Simulation summary

Q: What does r2SCAN give for AlCa3As3 (No. 176)?
A: The E_f is -1.2 eV/atom.

Q: What does r2SCAN give for MgAl2Se4 (R-3m)?
A: The shear modulus G is 16 GPa and the Young modulus is 40 GPa.

Q: What does r2SCAN give for TiPtO4 (No. 14) (non-spin-polarized)?
A: The calculated bandgap energy is 0.8 eV.

Task: estimate the r2SCAN result for Cu2ZrRuO6 (P2/m).
Answer: net magnetization 0.0 μB per atom

Task: estimate the r2SCAN result for antiperovskite InNi3N(100) surface (non-spin-polarized).
Answer: surface energy 1.3 J m⁻²

Task: estimate the r2SCAN result for Cu4Ru2Si (No. 40).
Answer: net magnetization 0.0 μB per atom

Q: What does r2SCAN+U give for Ti2WO6 (P2/m)?
A: The largest local moment is 0.87 Bohr magnetons, the magnetization is 0.00 T and the energy change from FM to the most stable non-FM ordering is -115 meV per magnetic atom.

In experiments on CdTe (F-43m), the band gap is 1.44 eV (298 K).
Task: estimate the GW (G0W0@HSE06) result for CdTe (No. 204) (start: HSE06).
Answer: calculated bandgap energy 2.7 eV